First-principles data

| Crystal | Symmetry | Method | Energy of formation [eV per atom] |
|---|---|---|---|
| TiWN2 | P4/mmm | PET-OMat-S (machine-learned potential) | -0.80 |